Calculated properties

According to r2SCAN+rVV10, one Cs atom on a free-standing 1H-MoS₂ sheet with an isolated Mo vacancy (in its adsorbed configuration) has a Bader charge on the Cs atom of 0.90 e, a Cs magnetic moment (Hirshfeld) of 0.00 μB, a net spin magnetization of 1 μB and a shortest Cs–S interatomic distance of 3.36 Å. According to r2SCAN meta-GGA, an additional Cs atom in F-doped silica glass (SiOF) with 7% F (total charge +1, sample mean over the set of cells) (remark: the glass is a bond-switching model) has a Bader charge of Cs at the migration saddle point of 0.92 e, a total spin magnetic moment at the top of the migration barrier of 0 μB, a distance from Cs to its nearest atom at the transition state of migration of 2.74 Å and a strain energy of the amorphous host at the migration saddle point of 1.13 eV. At the r2SCAN+rVV10 level, one Cs atom on a free-standing 1H-WS₂ monolayer with an S tetravacancy, two adjacent sites vacant in both the top and bottom faces (in its adsorbed configuration) shows a Bader charge on the Cs atom of 0.88 e, a Cs magnetic moment (Hirshfeld) of 0.00 μB, a net spin magnetization of 1 μB, a shortest Cs–S interatomic distance of 3.64 Å and a shortest Cs–W interatomic distance of 4.03 Å. At the r2SCAN+rVV10 level, Cs adatom on free-standing graphene with a hexavacancy (one six-membered ring missing) whose 6 rim atoms are replaced by O (in its adsorbed configuration) shows a Bader charge on the Cs atom of 0.94 e and a shortest Cs–O interatomic distance of 3.06 Å. At the r2SCAN meta-GGA level, a single Cs impurity in carbon-doped silicon oxide (SiCOH) with 25% CH₂ bridging (for q = +1, averaged over cells with only the lowest-energy site of each counted) (remark: the glass is a bond-switching model) shows a Bader charge on the Cs atom of 0.93 e and a net spin magnetization of 0 μB. According to rev-vdW-DF2, lone cesium atom on a free-standing one-layer 1H-NbS₂ membrane with one missing S atom in the top face (as-landed position, atom supplied from below) has a Bader charge on the Cs atom of 0.89 e, a Cs magnetic moment (Hirshfeld) of 0.00 μB, a net spin magnetization of 0 μB and a shortest Cs–S interatomic distance of 3.31 Å. According to r2SCAN+rVV10, one cesium atom on a suspended hexagonal BN single layer with one nitrogen monovacancy (adatom arriving from the upper side, at its relaxed position) has a Bader charge on the Cs atom of 0.84 e, a Cs magnetic moment (Hirshfeld) of 0.00 μB, a net spin magnetization of 0 μB, a shortest Cs–N interatomic distance of 3.11 Å and a shortest Cs–B interatomic distance of 3.11 Å. According to r2SCAN+rVV10, single Cs atom on S-deficient freestanding monolayer 1T-PtS₂, one S atom removed from the top surface (as-landed position, atom supplied from below) has a Bader charge on the Cs atom of 0.89 e, a Cs magnetic moment (Hirshfeld) of 0.00 μB, a net spin magnetization of 1 μB, a shortest Cs–S interatomic distance of 3.39 Å and a shortest Cs–Pt interatomic distance of 3.91 Å.